Simulation summary

PBE0-D3(BJ)//ωB97X-D3(BJ) gives the reaction Al(SiH3)3(g) + e⁻ → Al(SiH3)2⁻(g) + SiH3(g) (remark: not checked against measurements) an E_th (thermochemical, 0 K) of 1.02 eV.

r²SCAN-D4//ωB97X-D3(BJ) predicts that the gas-phase dissociative electron attachment e⁻ + MgMeCl → MgCl + CH3⁻ (remark: not checked against measurements) has an E_th (thermochemical, 0 K) of 2.59 eV.

PBE0-D3(BJ)//ωB97X-D3(BJ) gives the gas-phase dissociative ionization e⁻ + ZnMe(tBu) → Zn(tBu)⁺ + CH3 + 2 e⁻ (remark: not checked against measurements) an E_th (thermochemical, 0 K) of 9.40 eV.

r²SCAN-D4//ωB97X-D3(BJ) predicts that the Br-loss channel forming NiCl⁻ in DEA to gaseous NiClBr (remark: not checked against measurements; a ground state's spin is unsure) has an E_th (thermochemical, 0 K) of 2.12 eV.

r²SCAN-D4//ωB97X-D3(BJ) gives the electron-induced dipolar dissociation of gaseous CoBr(CO)3 into Br⁻ and Co(CO)3⁺ (remark: not checked against measurements; a ground state's spin is unsure) an E_th (thermochemical, 0 K) of 7.36 eV.

PBE0-D3(BJ)//ωB97X-D3(BJ) predicts that the gas-phase dissociative electron attachment e⁻ + Ru(EtCp)(CO) → Ru(CO)⁻ + EtCp (remark: not checked against measurements) has an E_th (thermochemical, 0 K) of 2.46 eV.

CCSD(T)//ωB97X-D3(BJ) predicts that the gas-phase ion-pair formation e⁻ + AlMe2(PH3) → AlMe(PH3)⁺ + CH3⁻ + e⁻ (remark: not checked against measurements) has an E_th (thermochemical, 0 K) of 8.78 eV.

CCSD(T)//ωB97X-D3(BJ) predicts that the gas-phase ion-pair formation e⁻ + HfCp(OH) → Hf(OH)⁺ + Cp⁻ + e⁻ (remark: not checked against measurements) has an E_th (thermochemical, 0 K) of 8.96 eV.

CCSD(T)//ωB97X-D3(BJ) predicts that the gas-phase ion-pair formation e⁻ + AlMe(OSiMe3) → AlMe⁺ + OSiMe3⁻ + e⁻ (remark: not checked against measurements) has an E_th (thermochemical, 0 K) of 9.07 eV.

PBE0-D3(BJ)//ωB97X-D3(BJ) gives the electron-induced cleavage of a free GeH2(NH3) molecule into neutral GeH2, the NH3⁺ fragment ion and 2 outgoing electrons (remark: not checked against measurements) an E_th (thermochemical, 0 K) of 10.99 eV.

ωB97M-V//ωB97X-D3(BJ) gives the gas-phase ion-pair formation e⁻ + SiBr(NMe2)3 → SiBr(NMe2)2⁺ + NMe2⁻ + e⁻ (remark: not checked against measurements) an E_th (thermochemical, 0 K) of 9.46 eV.

ωB97M-V//ωB97X-D3(BJ) predicts that the gas-phase dissociative ionization e⁻ + Ru(allyl)2(CO)2 → Ru(allyl)2(CO)⁺ + CO + 2 e⁻ (remark: not checked against measurements) has an E_th (thermochemical, 0 K) of 8.27 eV.

PBE0-D3(BJ)//ωB97X-D3(BJ) predicts that GeCl2Br⁺ formation from gas-phase GeCl2Br2 (e⁻ + GeCl2Br2 → GeCl2Br⁺ + Br + 2e⁻) (remark: not checked against measurements) has an E_th (thermochemical, 0 K) of 11.49 eV.

B2GP-PLYP-D3(BJ)//ωB97X-D3(BJ) predicts that the O⁺ + Ni + 2e⁻ channel in the electron ionization of gas-phase NiO (remark: not checked against measurements; the double hybrid and the other functionals disagree; spin-contaminated) has an E_th (thermochemical, 0 K) of 16.32 eV.

PBE0-D3(BJ)//ωB97X-D3(BJ) predicts that the gas-phase dissociative electron attachment e⁻ + FeCpCl → FeCp + Cl⁻ (remark: not checked against measurements; a ground state's spin is unsure) has an E_th (thermochemical, 0 K) of 1.21 eV.

r²SCAN-D4//ωB97X-D3(BJ) gives the process C2F5COF(g) + e⁻ → CF2CF2CFO(g) + F⁺(g) + 2e⁻ (parent molecule: pentafluoropropionyl fluoride) an E_th (thermochemical, 0 K) of 22.66 eV.

ωB97M-V//ωB97X-D3(BJ) predicts that the process WO2I2(g) + e⁻ → WO2I(g) + I⁺(g) + 2e⁻ (remark: not checked against measurements; includes a large, rough spin-orbit shift) has an E_th (thermochemical, 0 K) of 13.38 eV.

r²SCAN-D4//ωB97X-D3(BJ) predicts that the gas-phase dissociative ionization e⁻ + ZrCl(OMe) → Zr(OMe)⁺ + Cl + 2 e⁻ (remark: not checked against measurements; a ground state's spin is unsure) has an E_th (thermochemical, 0 K) of 11.14 eV.

B2GP-PLYP-D3(BJ)//ωB97X-D3(BJ) predicts that the O-loss channel forming CrBr3⁻ in DEA to gaseous CrOBr3 (remark: not checked against measurements; spin-contaminated) has an E_th (thermochemical, 0 K) of 0.24 eV.

CCSD(T)//ωB97X-D3(BJ) gives the gas-phase dissociative electron attachment e⁻ + ZrCl(OH)3 → Zr(OH)3⁻ + Cl (remark: not checked against measurements) an E_th (thermochemical, 0 K) of 4.75 eV.

ωB97M-V//ωB97X-D3(BJ) gives the dissociative attachment process e + GeH2I2 → I⁻ + GeH2I in the gas phase (remark: not checked against measurements) an E_th (thermochemical, 0 K) of -0.31 eV.

B2GP-PLYP-D3(BJ)//ωB97X-D3(BJ) predicts that the gas-phase dissociative ionization e⁻ + SiMe(NH2)3 → Si(NH2)3 + CH3⁺ + 2 e⁻ (remark: not checked against measurements) has an E_th (thermochemical, 0 K) of 13.70 eV.

PBE0-D3(BJ)//ωB97X-D3(BJ) predicts that the gas-phase dissociative ionization e⁻ + MeCH=NH → CH2CHNH + H⁺ + 2 e⁻ (parent molecule: ethanimine) has an E_th (thermochemical, 0 K) of 17.37 eV.

ωB97M-V//ωB97X-D3(BJ) gives the gas-phase dissociative ionization e⁻ + PtMe2 → PtMe⁺ + CH3 + 2 e⁻ (remark: not checked against measurements; spin-contaminated; lacks the spin-orbit correction) an E_th (thermochemical, 0 K) of 11.54 eV.

B2GP-PLYP-D3(BJ)//ωB97X-D3(BJ) gives the process WH2F4(g) + e⁻ → WH2F3(g) + F⁺(g) + 2e⁻ (remark: not checked against measurements) an E_th (thermochemical, 0 K) of 22.23 eV.

PBE0-D3(BJ)//ωB97X-D3(BJ) predicts that the gas-phase dissociative electron attachment e⁻ + ZnMe(OPh) → Zn(OPh) + CH3⁻ (remark: not checked against measurements) has an E_th (thermochemical, 0 K) of 3.22 eV.

PBE0-D3(BJ)//ωB97X-D3(BJ) predicts that the gas-phase dissociative electron attachment e⁻ + LiF → Li + F⁻ (remark: not checked against measurements) has an E_th (thermochemical, 0 K) of 2.39 eV.

B2GP-PLYP-D3(BJ)//ωB97X-D3(BJ) predicts that the gas-phase ion-pair formation e⁻ + Si(NH2)(OMe)2 → Si(NH2)(OMe)⁺ + OCH3⁻ + e⁻ (remark: not checked against measurements) has an E_th (thermochemical, 0 K) of 9.55 eV.

r²SCAN-D4//ωB97X-D3(BJ) gives the process BH2Br(g) + e⁻ → BHBr(g) + H⁺(g) + 2e⁻ (remark: not checked against measurements) an E_th (thermochemical, 0 K) of 17.81 eV.

r²SCAN-D4//ωB97X-D3(BJ) gives the I-loss channel forming SnCl2⁻ in DEA to gaseous SnCl2I (remark: not checked against measurements) an E_th (thermochemical, 0 K) of -0.71 eV.

r²SCAN-D4//ωB97X-D3(BJ) predicts that the gas-phase dissociative electron attachment e⁻ + AlCl3(NMe3) → AlCl3⁻ + NMe3 (remark: not checked against measurements) has an E_th (thermochemical, 0 K) of 0.38 eV.

B2GP-PLYP-D3(BJ)//ωB97X-D3(BJ) predicts that the process AlCl3(NH3)(g) + e⁻ → AlCl2(NH3)(g) + Cl⁺(g) + 2e⁻ (remark: not checked against measurements) has an E_th (thermochemical, 0 K) of 18.20 eV.